First-principles data

Rh₂SrS₆ in P-31m by r2SCAN+SOC => ΔEf -0.6 eV/atom
CdBe₂Te₃ in I4/mmm by HSE => ΔEf 0.0 eV/atom
IrCo2NiAl4 in R-3m by GGA-PBEsol => ΔEf -0.7 eV/atom
AgIr₇ in Fm-3m by r2SCAN+rVV10 => ΔEf 0.2 eV/atom
C4H5AsO4S in P-1 by BEEF-vdW (remark: doubtful: it includes the strain energy of another functional's geometry) => ΔEf -0.4 eV/atom
AuScSr₂S₆ in Fm-3m by PET-OMat-S (machine-learned potential) => ΔEf -1.0 eV/atom
GaRh₃ in Fm-3m by OFR2 => ΔEf -0.1 eV/atom
InGa₂PAs₂ in Imm2 by GGA-PBEsol => ΔEf -0.3 eV/atom